DFT results

- CdB2GeO6 (R-3), In_B defect, site fraction 1/8: vdW-DF-cx (remark: doubtful: it includes the strain energy of another functional's geometry) ΔE_sub 4.6 eV
- D03 Fe3Ga (Fm-3m), Ni substituting for Fe (next to 8 Fe), 1 in 24: PET-OMat-S (machine-learned potential) ΔE_sub 0.2 eV
- β-B3Si, Se_Si defect (site 1 of 2), site fraction 1/16: DFT-HSE06 (remark: doubtful: the cell isn't fully relaxed) ΔE_sub 0.3 eV
- A15 Nb3Ir, Zr_Ir defect, site fraction 1/8: DFT-PBEsol (remark: doubtful) ΔE_sub 2.5 eV